Calculated properties

crystal; symmetry; theory; remark; elastic Debye temperature [K]
BaSrSnTiO6; Pmm2, No. 25; rigid-ion Morse (force field); doubtful; 538.2
CsKPbO3; P21/m; SevenNet-0 (machine-learned potential); -; 168.8
ordered Mg0.5Cd0.5O; Pm, No. 6; MACE-MPA-0 (machine-learned potential); -; 339.7
GaAlNAs; P222_1, No. 17; PET-OMAD-S (machine-learned potential); -; 433.4
L10 CuNi; P4/mmm, No. 123; EAM (force field); -; 401.5
MgZn2HgSe4; Pmm2; MACE-MPA-0 (machine-learned potential); -; 210.4
KLi4TaO5; P-1, No. 2; SevenNet-0 (machine-learned potential); -; 447.4
YInScAlN4; P2/m, No. 10; GGA-PBE; -; 602.1
ordered Hf0.5Zr0.5N; Pmmn, No. 59; GGA-PBE; -; 558.9
YSc2AlN4; P2/m, No. 10; MACE-MPA-0 (machine-learned potential); -; 757.0
ordered Zn0.5Hg0.5Te; P-4m2, No. 115; GGA-PBEsol; -; 165.0
SnSi; F-43m; PET-OMat-S (machine-learned potential); -; 312.7
ScInAlBP4; Cm, No. 8; GGA-PBEsol; -; 391.0
Li3Ga2AlS6; C2/m, No. 12; SevenNet-0 (machine-learned potential); -; 393.6
Nb2W3; Fmmm, No. 69; GGA-PBE; -; 344.7
Sn3PbSe4; Pm-3m, No. 221; PET-MAD-S 1.6 (machine-learned potential); -; 212.3
CoIr2Ni5Si8; Pm, No. 6; MACE-MPA-0 (machine-learned potential); -; 433.8
Ta2NbWMo2; Cmm2; GGA-PBEsol; -; 320.2
MgCuAg; Imma, No. 74; EAM (force field); -; 271.5
SbPbAsO6; P312, No. 149; GGA-PBE; -; 367.3
Au3AsS3; R3c, No. 161; GGA-PBEsol; -; 139.5
HfMoZrTi2N5; Cm, No. 8; PET-OMAD-S (machine-learned potential); -; 566.4
PdAuPb8; C222; PET-MAD-S 1.6 (machine-learned potential); -; 103.3
Mg2CuAuF6; Fm-3m, No. 225; PET-MAD-S 1.6 (machine-learned potential); -; 374.3